Calculated properties

orthorhombic CaTiO₃(010)/orthorhombic MoO₃(100) interface by r2SCAN+rVV10 → closest atomic contact across the interface 2.42 Å
rhombohedral RbNdO₂(101̄4)/monoclinic Bi₂Se₃O₁₀(100) stack by r2SCAN+rVV10 with HSE06 band edges (remark: 4f levels left out) → ΔE_v (RbNdO₂ relative to Bi₂Se₃O₁₀) 0.713 eV, ΔE_c (RbNdO₂ relative to Bi₂Se₃O₁₀) 0.810 eV
Pd(001) deposited on LiF(001) (rock salt structure) by r2SCAN+rVV10 → interfacial spacing d 2.73 Å
orthorhombic HfSi₂(010)/cubic CdTe(110) interface by r2SCAN+rVV10 → closest atomic contact across the interface 2.77 Å, interface dipole potential -0.246 eV
tetragonal SrZnF₄(001)/tetragonal Cu₂ZnSnS₄(100) interface by r2SCAN+rVV10 → work of separation 0.569 J/m2, closest atomic contact across the interface 1.99 Å, interface dipole potential 0.146 eV
cubic ScAl₃(100)/tetragonal Ba₂ZrO₄(001) by r2SCAN+rVV10 with HSE06 band edges (remark: this method failed a lab check: a barrier's change between two metals on one substrate) → n-SBH 0.141 eV, p-SBH 4.47 eV
orthorhombic Zr₃AlN(001)/tetragonal CdZnTe₂(100) [zincblende (110)] interface by r2SCAN+rVV10 (remark: this method failed a lab check: work of separation) → work of separation 1.58 J/m2
cubic YMg(111)/cubic LaH₂(111) interface by r2SCAN+rVV10 → work of separation 1.25 J/m2, closest atomic contact across the interface 1.97 Å, contact potential difference Φ(YMg) − Φ(LaH₂) 1.01 eV
orthorhombic Cu₃Ge(100)/cubic HfN(100) interface by r2SCAN+rVV10 → work of separation 2.25 J/m2, closest atomic contact across the interface 2.81 Å, contact potential difference Φ(Cu₃Ge) − Φ(HfN) 2.72 eV
Ni(001) on ZnAl2O4(001) (spinel structure) by r2SCAN+rVV10 with HSE06 band edges → n-SBH 2.67 eV
P42/mnm MnO2(100) on I-42d CdSiAs2(110) by r2SCAN+rVV10 with HSE06 band edges → ΔE_v (MnO₂ relative to CdSiAs₂) -1.27 eV, ΔE_c (MnO₂ relative to CdSiAs₂) -0.946 eV
cubic InTe(100)/hexagonal Tm(0001) interface, coincidence cell 2 by r2SCAN+rVV10 → work of separation 2.53 J/m2, closest atomic contact across the interface 3.01 Å, contact potential difference Φ(InTe) − Φ(Tm) 1.06 eV
cubic Ag(111)/trigonal Pr₂O₃(0001) interface by r2SCAN+rVV10 → closest atomic contact across the interface 2.54 Å, interface dipole potential 1.03 eV
cubic HoMg(100)/cubic Ag₃PO₄(100) interface by r2SCAN+rVV10 → closest atomic contact across the interface 1.89 Å, interface dipole potential -1.37 eV
Ca₅Hg₃ in I4/mcm, #140, (102) facet by r²SCAN → surface energy per unit area 0.59 J/m2
Pnma Ni2Si(100) on I41/a SrMoO4(112) by r2SCAN+rVV10 → closest atomic contact across the interface 1.89 Å, interface dipole potential 0.752 eV
orthorhombic GdGaO₃(001)/monoclinic LaTaO₄(001) interface by r2SCAN+rVV10 → work of separation 1.79 J/m2, closest atomic contact across the interface 2.09 Å, interface dipole potential 0.00498 eV
junction between KNbO₃ and KTaO₃, pseudomorphic on KTaO₃(001) by a dielectric-dependent hybrid with spin–orbit coupling → ΔE_v (KNbO₃ relative to KTaO₃) 0.210 eV, computed band gap of KNbO₃ 2.90 eV, computed band gap of KTaO₃ 3.78 eV
cubic Fe₄N(110)/cubic SnTe(110) interface by r2SCAN+rVV10 → closest atomic contact across the interface 2.57 Å, interface dipole potential -0.502 eV
cubic TiRu(111)/monoclinic YNbO₄(010) by r2SCAN+rVV10 with HSE06 band edges (remark: this method failed a lab check: a barrier's change between two metals on one substrate) → n-SBH 0.731 eV, p-SBH 4.45 eV
hexagonal NbN(101̄1)/rhombohedral Ba₃V₂O₈(011̄2) interface by r2SCAN+rVV10 → closest atomic contact across the interface 2.08 Å, interface dipole potential 1.66 eV
cubic Al(110)/tetragonal Cu₂ZnSiTe₄(110) interface, coincidence cell 3 by r2SCAN+rVV10 → closest atomic contact across the interface 2.43 Å, interface dipole potential -0.387 eV
HfZrN2 in P4/mmm by GGA-PBEsol → density 10.66 g/cc, energy above the convex hull of competing phases 37 meV atom⁻¹, D(E_F) 0.32 per eV per atom
P63/mmc Hf(10-10) on P63/mmc LiO(10-10), fit 2 by r2SCAN+rVV10 → closest atomic contact across the interface 1.92 Å, interface dipole potential 2.63 eV